Simulation summary

| formula | space group | system | theory | surface energy γ [J/m2] |
|---|---|---|---|---|
| Al1 O6 Pd2 | P2/m, no. 10 | (001) surface | DFT-r2SCAN | 0.68 |
| Ca1 O12 Pb2 Sn1 Tl1 V3 | P-1, no. 2 | (-111) surface | DFT-r2SCAN | 0.37 |
| Ti6Al2N | I4/mmm | (001) surface | DFT-r2SCAN | 1.91 |
| Pb2 Ra1 Se2 Te1 | P-3m1, no. 164 | (0001) surface | r2SCAN+rVV10 | 0.49 |